Computed values

* Si(100)-(2×1):H (one H per dimer atom), reaction Si-H* + TaF5 → Si-TaF4* + HF (ligand exchange on a hydrogen-ended surface), A_cell = 1.18 nm²: r²SCAN+rVV10 (remark: its k-points omit Γ, so the gap may be too wide) highest occupied level of the slab (before the step, relative to vacuum) -5.25 eV, lowest unoccupied level of the slab (before the step, relative to vacuum) -3.56 eV, highest occupied level of the slab (after the step, with any gaseous product gone, relative to vacuum) -5.44 eV